Simulation summary

crystal; symmetry; case; method; phonon frequency at 50% of cumulative κ_lat (grain size 100 nm) [cm⁻¹]; phonon frequency at 90% of cumulative κ_lat (grain size 100 nm) [cm⁻¹]
FeO4Y; I4_1/amd, tetragonal; 300 K; r2SCAN+U; 91; 201
Ba2NbO6Y; I4/m, tetragonal; 300 K; DFT-r2SCAN; 140; 309
AgCuGeHgS4; I-4, tetragonal; 300 K; DFT-r2SCAN; 30; 111
half-Heusler AsCoZr; -; 600 K; DFT-r2SCAN; 138; 210
K2Ti4O9; C2/m; at 600 K; DFT-r2SCAN; 115; 586
Sr2OTe; P4/nmm; at 600 K; r2SCAN+rVV10; 64; 168
S4SeZn5; P3m1, trigonal; 600 K; DFT-r2SCAN; 61; 129
AgAuGa2O4; P-6m2, hexagonal; 600 K; DFT-r2SCAN; 105; 287
CaSe3Sr2; P-3m1, trigonal; 600 K; r2SCAN+rVV10; 79; 128
ClInO3Se; Pbca, orthorhombic; 600 K; r2SCAN+rVV10; 46; 136
Ba2F2Se2Zn; P-4m2, tetragonal; 300 K; DFT-r2SCAN; 64; 197
α-P4Ru; P2_1/c, monoclinic; 300 K; DFT-r2SCAN; 129; 252
CrSe4TiV; Cm, monoclinic; 600 K; DFT-r2SCAN; 69; 141
AgCsTe3U; Cmcm, orthorhombic; 300 K; r2SCAN+rVV10; 33; 81
CaCu3Ga2O12Sb2; Pn-3, cubic; 300 K; DFT-r2SCAN; 88; 209
Ca2CrO6Sb; P2_1/m, monoclinic; 300 K; r2SCAN+U; 98; 292
BrEuI; Pnma, orthorhombic; 300 K; r2SCAN+rVV10; 40; 77
Al2O3; C2/m, monoclinic; 300 K; DFT-r2SCAN; 154; 458
Sr3YbRhO6; R-3c; at 300 K; DFT-r2SCAN; 79; 191
Er2OS2; P2_1/c, monoclinic; 300 K; DFT-r2SCAN; 55; 165
Al2SSe2; I4_1md, tetragonal; 300 K; r2SCAN+rVV10; 44; 168
CuAu-ordered GaAlN2; P-4m2; at 600 K; DFT-r2SCAN; 170; 348
La2O5S2Zr2; I4/mmm, tetragonal; 600 K; DFT-r2SCAN; 75; 312
Cu2Ga2S3Se; C2, monoclinic; 300 K; DFT-r2SCAN; 53; 109